DFT results

- LiTlCd2O4 [Cm]: r²SCAN crystal density 7.00 g/cm3
- MnRuP [Pnma]: r²SCAN ΔEf -0.68 eV per atom